Crystal; Space group; Case; Theory; Remark; Result
amorphous ternary oxide containing gallium and zinc in a mole ratio of 1 to 5; -; "Zn atom (neighbours O at 1.93, 1.94 and 1.95 Å; H at 1.68 Å; nearest metal Ga at 2.82 Å; 1.68 Å from the defect) at an O vacancy with one H 2.1 Å away (charge -1; as H on metal; the missing O was bonded to 1 Ga and 2 Zn; the metals nearest to the vacant site are Ga at 1.4 Å, Zn at 1.7 Å, Zn at 1.7 Å, Zn at 2.9 Å and Ga at 3.2 Å)"; LAK on r²SCAN geometries; "such values missed their lab check; a learned potential made the glass; metals trap two of the electrons, and in HSE06 such forms are almost never as stable as charge +1"; "quadrupole coupling C_Q of ⁶⁷Zn 10.8 MHz; field-gradient asymmetry η 0.68"
the aqueous cleavage of the Si-O bond of Si(NH2)(OH)2-OSiH3 (a cluster model of silicon oxynitride) by HO2⁻ (keeping its O-O bond); -; 3 further explicit waters, etchant at 1 mol/L, associative path; LC-ωPBE-D3(BJ)/SMD//B3LYP-D4; this method missed its lab check; "Gibbs energy of the third intermediate relative to the separated reactants (adduct, 25 °C) 0.1 kJ/mol; Gibbs energy of the fourth transition state relative to the separated reactants (Si-O breaks, 25 °C) 37.8 kJ/mol; Gibbs energy of the product complex relative to the separated reactants (25 °C) -21.9 kJ/mol"
the reaction CH3CHCH2* → CH3CHCH* + H* on Si-terminated CoSi2(111) precovered with 16.1 Si per nm²; -; 1.12 nm² cell; harmonic transition-state theory on rev-vdW-DF2; "this method missed its lab check on clean surfaces' barriers; the barrier may be too high, as the path starts above the reactants' lowest state"; "log10 of the forward rate constant in s⁻¹ (200 °C) -1.8; log10 of the forward rate constant in s⁻¹ (300 °C) 1.1; log10 of the forward rate constant in s⁻¹ (400 °C) 3.1; log10 of the backward rate constant in s⁻¹ (300 °C, per site at unit coverages) 1.4; log10 of the reaction probability per collision from the gas (300 °C) -6.7"
amorphous ternary oxide containing indium and gallium in a mole ratio of 3 to 1; -; O atom (bonded to 3 In at 2.04 to 2.15 Å) (the higher in coupling of 2 such), quenched sample no. 6, free of defects; r2SCAN; "such values missed their lab check; a learned potential made the glass"; "quadrupole coupling C_Q of ¹⁷O 5.80 MHz; field-gradient asymmetry η 0.34"
amorphous Si3N4 with 4.3 NH2 and 4.3 NH per nm²; -; reaction NH2* + H2S → SH* + NH3 (surface group's replacement), computational cell spanning 1.16 nm^2; rev-vdW-DF2//r²SCAN+rVV10; "not checked against measurements; one patch of a glass that a learned potential made"; "adsorption energy before reaction (negative if bound) -0.51 eV; reaction energy (from the separated reactants to the separated products, at the best site found) -0.22 eV"
amorphous ternary oxide containing indium and gallium in a mole ratio of 2 to 1; -; "O atom (neighbours Ga at 1.87 Å (which has 3 O), In at 2.14 Å (5 O), In at 2.25 Å (5 O), In at 2.33 Å (6 O); 2.59 Å from the defect) at an O vacancy (charge +1; the missing O was bonded to 2 In and 1 Ga; nearest metals Ga at 1.8 Å, In at 2.1 Å, In at 2.3 Å, In at 3.2 Å and Ga at 3.3 Å)"; HSE06 on r²SCAN geometries; "not checked against measurements; a learned potential made the glass; the structure isn't a minimum in HSE06; it may ionize in a larger cell; this form is never the stable one in HSE06"; "isotropic ¹⁷O hyperfine coupling -71.7 MHz; principal ¹⁷O hyperfine value (smallest in size) -61.5 MHz; principal ¹⁷O hyperfine value (middle in size) -61.8 MHz; principal ¹⁷O hyperfine value (largest in size) -92.0 MHz"
O vacancy in amorphous In–Sn–O with a cation ratio In:Sn of 1:1; -; averaged over sites, EF = CBM, ½O2 reference; HSE06 (relaxed in HSE06); "a learned potential made the glass; not checked against measurements; some of its traps are shallow in r2SCAN, and may ionise in a larger cell"; formation energy (charge 0) 2.98 eV
hexagonal GeO2; -; Al replacing Ge, spin state with total moment 1 μB for defect charge 0 and 0 μB for defect charge -1; HSE06 + one-dimensional multiphonon theory; "the carrier moves to other atoms on the way, and a lower barrier may exist; near or past the s-wave limit, so it only shows fast capture; depends on where the coupling is taken; such values missed their lab check badly, and real capture can be far faster"; "direct multiphonon capture cross-section at 300 K (hole capture at charge -1) 1.2e-14 cm²; direct multiphonon capture cross-section at 150 K (hole capture at charge -1) 1.9e-14 cm²; direct multiphonon capture cross-section at 450 K (hole capture at charge -1) 1.3e-14 cm²; direct multiphonon capture coefficient at 300 K (hole capture at charge -1) 4.6e-08 cm³/s; activation energy of the capture cross-section near 300 K (hole capture at charge -1) -0.01 eV"
monoclinic HfO2; -; pair made of Ca replacing Hf and an interstitial H atom, spin state with total moment 1 μB for defect charge 0 and 0 μB for defect charge -1; DD-r²SCAN; one charge is never the lowest (negative U); "transition level above valence band (0/-1) 1.14 eV; transition level below conduction band (0/-1) 5.44 eV"
the reaction Si2Cl6* → SiCl2SiCl3* + Cl* on Si-terminated PtSi(011) (axes b < a < c) precovered with 5.7 Cl per nm²; -; 1.58 nm² cell; rev-vdW-DF2; "this method missed its lab check on clean surfaces' barriers; the surface itself rearranges; DFT didn't follow the whole path; it binds differently on the clean surface"; energy of the transition state less that on the clean surface, both relative to the gas 1.95 eV
a-Al2O3-coated a-InGaZnO4; -; "O vacancy with added F (charge +1; 6.0 Å into the amorphous InGaZnO4 from the interface; nearest its centre are F at 0.0 Å, Zn at 2.0 Å and In at 2.1 Å) in a stack"; PBEsol on HSE06 geometries; "atoms' shifts narrowly missed their lab check; one small model of the interface; includes a wider rearrangement of the stack"; "initial-state Zn 2p binding-energy shift caused by the defect (one atom 2.0 Å from the defect's centre) 0.47 eV; initial-state In 3d binding-energy shift caused by the defect (one atom 2.1 Å from the defect's centre) 0.25 eV; initial-state Zn 2p binding-energy shift caused by the defect (one atom 2.4 Å from the defect's centre) 0.18 eV; initial-state In 3d binding-energy shift caused by the defect (one atom 2.4 Å from the defect's centre) 0.23 eV; initial-state O 1s binding-energy shift caused by the defect (one atom 2.5 Å from the defect's centre, the lower in value of 2 sorts there) 0.07 eV; initial-state O 1s binding-energy shift caused by the defect (one atom 2.5 Å from the defect's centre, the higher in value of 2 sorts there) 0.13 eV"
monoclinic ZrO2; P2_1/c; Te replacing O, charge -1, spin 1/2, on the O site with 3 Zr at a mean 2.09 Å, about C1 symmetry, nucleus: Zr with 7 O at 2.06 to 2.26 Å, 3.22 Å from the atom with the most spin; HSE06; not checked against measurements; "quadrupole coupling eQVzz/h of ⁹¹Zr -32.2 MHz; field-gradient asymmetry η 0.76"